| formula | system | method | remark | absolute energy difference between the two domains [eV] |
|---|---|---|---|---|
| Al-doped 180° (100) domain wall (Al on the Hf site) in the polar orthorhombic Pca2_1 phase of Hf0.5Zr0.5O2 | tetragonal pattern preserved, polar layers aligned, layered cation ordering alternating along c, charge state -1, defect at (0, 0, 0) in the nonpolar parent cell, one defect per 51 Å² of wall area | r2SCAN on r2SCAN+rVV10 geometries | not checked against measurements; the two domains differ here, though by symmetry they shouldn't; uncorrected for its images' field, which can attract the wall | 0.033 |
| La in place of Hf at the 180° domain wall on (010) in polar orthorhombic (Pca21) Hf0.5Zr0.5O2 | with the tetragonal pattern kept and the polar layers in register, cations ordered in planes that alternate along c, charge -1, defect at (0, 0, 0) of the non-polar parent's cell, one defect per 53 Å² of wall | r2SCAN on r2SCAN+rVV10 geometries | not checked against measurements; uncorrected for its images' field, which can attract the wall | 0.001 |
| yttrium replacing hafnium paired with a vacancy of oxygen at the 180-degree domain wall on (100) in polar orthorhombic (Pca21) HfO2 | with tetragonal displacements continuing across the wall and no slip of the polar layers, defect associate of charge +1 occupying (0.5, 0, 0.5) and (0.25, -0.25, 0.25) in reduced coordinates of the nonpolar parent, 3-fold coordinated oxygen site, 51 Å² of wall per associate | r2SCAN on r2SCAN+rVV10 geometries | not checked against measurements; uncorrected for its images' field, which can attract the wall | 0.249 |
| Gd-doped 180° (010) domain wall (Gd on the Hf site) in the polar orthorhombic Pca2_1 phase of Hf0.5Zr0.5O2 | tetragonal pattern preserved, polar layers aligned, layered cation ordering alternating along c, charge state -1, defect at (0, 0, 0) in the nonpolar parent cell, one defect per 53 Å² of wall area | PBEsol on r2SCAN+rVV10 geometries | not checked against measurements; uncorrected for its images' field, which can attract the wall | 0.000 |
| La dopant on the Al sublattice at the (10-10)-plane 180° domain wall in wurtzite AlN | inversion domain boundary of zigzag IDB* type, charge state 0, wall area per defect 93 Å² | r2SCAN+rVV10 | not checked against measurements | 0.000 |
| vacant O site at the 180° domain wall lying in the (010) plane of the polar o-phase (Pca2₁) of HfO2 | unflipped tetragonal distortion, zero polar-layer shift across the wall, q = +2, defect at x = 0.25, y = 0.25, z = 0.25 of the nonpolar parent cell, 4-fold O site, areal density 1/(53 Å²) on the wall | HSE06 on r2SCAN+rVV10 geometries | not checked against measurements; uncorrected for its images' field, which can attract the wall | 0.002 |
| lanthanum replacing hafnium paired with a vacancy of oxygen at the 180-degree domain wall on (010) in polar orthorhombic (Pca21) HfO2 | with tetragonal displacements continuing across the wall and no slip of the polar layers, defect associate of charge +1 occupying (0, 0, 0) and (0.25, -0.25, -0.25) in reduced coordinates of the nonpolar parent, 3-fold coordinated oxygen site, 53 Å² of wall per associate | LDA on r2SCAN+rVV10 geometries | not checked against measurements; the defect's form is only metastable; uncorrected for its images' field, which can attract the wall; the defect changes its form as the wall passes | 0.443 |
| gadolinium replacing hafnium paired with a vacancy of oxygen at the 180-degree domain wall on (010) in polar orthorhombic (Pca21) HfO2 | Pbca-like wall with tetragonal mode reversed and polar layers in registry, q = +1, defect pair at (0, 0, 0) and (0.25, -0.25, -0.25) in the nonpolar parent cell, 3-fold coordinated O site, one pair per 53 Å² of wall | HSE06 on r2SCAN+rVV10 geometries | not checked against measurements; the defect partly reverses its neighbours; the defect changes its form as the wall passes; the defect's form is only metastable; uncorrected for its images' field, which can attract the wall | 0.252 |
| Si-doped 180° (010) domain wall (Si on the Zr site) in the polar orthorhombic Pca2_1 phase of ZrO2 | tetragonal order parameter of equal sign on both sides, polar layers in registry, charge q = 0, defect at (0, 0, 0) referred to the nonpolar parent cell, 54 Å² of wall per defect | LDA on r2SCAN+rVV10 geometries | not checked against measurements; the defect partly reverses its neighbours | 0.001 |
| vacant O site at the 180° domain wall lying in the (100) plane of the polar o-phase (Pca2₁) of ZrO2 | unflipped tetragonal distortion, zero polar-layer shift across the wall, q = 0, defect at x = 0.25, y = 0.75, z = 0.25 of the nonpolar parent cell, 3-fold O site, areal density 1/(51 Å²) on the wall | r2SCAN on r2SCAN+rVV10 geometries | not checked against measurements | 0.003 |
| La in place of Zr paired with a vacancy of O at the 180° domain wall on (100) in polar orthorhombic (Pca21) ZrO2 | with the tetragonal pattern reversed and the polar layers in register, charge +1, defect at (0, 0, 0) and (0.25, -0.25, -0.25) of the non-polar parent's cell, 3-fold O site, one defect per 51 Å² of wall | PBEsol on r2SCAN+rVV10 geometries | not checked against measurements; uncorrected for its images' field, which can attract the wall | 0.112 |
| vacant O site at the 180° domain wall lying in the (010) plane of the polar o-phase (Pca2₁) of Hf0.5Zr0.5O2 | tetragonal pattern preserved, polar layers aligned, layered cation ordering along c, charge state +2, defect at (0.25, 0.75, 0.25) in the nonpolar parent cell, 3-fold coordinated O site, one defect per 53 Å² of wall area | r2SCAN on r2SCAN+rVV10 geometries | not checked against measurements; uncorrected for its images' field, which can attract the wall | 0.013 |
| Ta in place of Hf paired with N in place of O at the 180° domain wall on (010) in polar orthorhombic (Pca21) Hf0.5Zr0.5O2 | one defect pair of net charge 0 per 53 Å² of wall, located at (0, 0, 0) and (0.25, -0.25, 0.25) of the non-polar parent cell, 3-coordinate oxygen site, cation species alternating plane by plane along c, tetragonal pattern conserved, polar layers in registry | LDA on r2SCAN+rVV10 geometries | not checked against measurements | 0.414 |
| hydrogen ion (proton) bound to O at the 180° ferroelectric domain wall on (100) in polar orthorhombic (Pca2₁) ZrO2 | unflipped tetragonal distortion, zero polar-layer shift across the wall, q = +1, defect at x = 0.25, y = 0.75, z = 0.25 of the nonpolar parent cell, 3-fold O site, areal density 1/(51 Å²) on the wall | LDA on r2SCAN+rVV10 geometries | not checked against measurements; uncorrected for its images' field, which can attract the wall | 0.004 |
| Al in place of Hf paired with a vacancy of O at the 180° domain wall on (010) in polar orthorhombic (Pca21) HfO2 | with the tetragonal pattern kept and the polar layers in register, charge +1, defect at (0, 0, 0) and (-0.25, -0.25, 0.25) of the non-polar parent's cell, 3-fold O site, one defect per 53 Å² of wall | HSE06 on r2SCAN+rVV10 geometries | not checked against measurements; uncorrected for its images' field, which can attract the wall | 0.184 |
| N-doped 180° (010) domain wall (N on the O site) in the polar orthorhombic Pca2_1 phase of HfO2 | with the tetragonal pattern kept and the polar layers in register, at -1% biaxial strain across the polar axis, charge -1, defect at (0.25, 0.75, 0.25) of the non-polar parent's cell, 3-fold O site, one defect per 53 Å² of wall | LDA on r2SCAN+rVV10 geometries | not checked against measurements; uncorrected for its images' field, which can attract the wall | 0.001 |